crystal & space group & case & method & surface energy γ [J/m^2] \\
\hline
L12 MnPd3 & Pm-3m & (111) surface & r²SCAN & 1.50 \\